{"formula": "SrSiS3", "sg": "Cmce", "xc": "r2SCAN+rVV10", "calculated density [g/cm³]": 2.75, "signed distance to the hull of all other phases (positive above) [meV/atom]": 23, "cohesive energy [eV/atom]": 4.69}
{"formula": "monoclinic Tl3SCl", "sg": "C2/m", "xc": "AMSET (r2SCAN's bands fitted to HSE06's, with spin-orbit coupling)", "Seebeck coefficient calculated with AMSET at 300 K and an electron concentration of 10¹⁹ cm⁻³ [μV/K]": -269, "1/τ_POP (electrons, pure crystal, 300 K) [per ps]": 129.6, "relative contribution of polar optical phonons to electron scattering in the pure crystal at 300 K [%]": 94}
{"formula": "cubic BaSbO3", "sg": "Fm-3m", "xc": "r2SCAN meta-GGA", "electron effective mass for density of states calculations [m_0]": 0.72, "smallest principal value of the conduction-band effective mass tensor [m_0]": 0.29, "effective electron mass mn* in the direction of largest mass [m_0]": 0.29, "vertical energy gap from the conduction band edge to the next band up [eV]": 3.24, "DOS effective mass md* for holes [m_0]": 5.31, "hole effective mass in the lightest direction [m_0]": 0.62}
{"formula": "orthorhombic CaPdIn2", "sg": "Cmcm", "xc": "r2SCAN, from the optical spectrum", "plasma frequency of the Drude term [eV]": 4.86}
{"formula": "Ni3Si7P10", "sg": "C2", "xc": "r2SCAN meta-GGA", "net magnetic moment μ [Bohr magnetons per atom]": 0.00}
{"formula": "monoclinic K3NaMo2O8", "sg": "C2/c", "xc": "r2SCAN meta-GGA", "net magnetic moment μ [Bohr magnetons per atom]": 0.00}
{"formula": "orthorhombic LaNiSn", "sg": "Pnma", "xc": "r2SCAN meta-GGA", "calculated density [g/cm³]": 7.81, "signed distance to the hull of all other phases (positive above) [meV/atom]": 3, "cohesive energy [eV/atom]": 4.60, "total DOS at the Fermi energy [per eV per atom]": 0.68}
{"formula": "tetragonal tungsten disilicide", "sg": "I4/mmm", "xc": "r2SCAN meta-GGA", "resistivity ρ at 300 K [micro-ohm cm]": 10.3, "expt.": "resistivity 12.5 μΩ cm (bulk)"}
{"formula": "BaTl2Ga2", "sg": "I4/mmm", "xc": "r2SCAN meta-GGA", "volume per atom [Å^3/atom]": 27.4}
{"formula": "orthorhombic LiI·H2O", "sg": "Pmma", "xc": "r2SCAN+D4", "calculated density [g/cm³]": 3.30, "expt.": "LiI(H2O) (phase not stated): density 3.13 g/cm³"}
{"formula": "orthorhombic RbHfF5", "sg": "Cmce", "xc": "r2SCAN meta-GGA", "remark": "without LO-TO splitting", "highest Γ-point phonon frequency [cm^-1]": 625}
{"formula": "cubic radium iodide (RaI2)", "sg": "Fm-3m", "case": "temperature: 300", "xc": "r2SCAN+rVV10", "LTC in the direction of easiest heat flow at 300 K from the phonon Boltzmann equation at the r2SCAN level [W m-1 K-1]": 1.27, "lattice contribution to the thermal conductivity along the least conducting axis at 300 K, calculated by solving the BTE with the r²SCAN functional [W m-1 K-1]": 1.27, "ratio of κL in the most conductive direction to that in the least conductive at 300 K (Boltzmann transport, r²SCAN)": 1.00, "isotope-pure κph at T = 300 K, averaged over directions (BTE, r2SCAN) [W m-1 K-1]": 1.27, "mean relative phonon linewidth at 300 K (BTE, r2SCAN) [%]": 3.6, "wave-like tunneling fraction of the lattice thermal conductivity at 300 K from the Boltzmann transport equation with r2SCAN [%]": 6}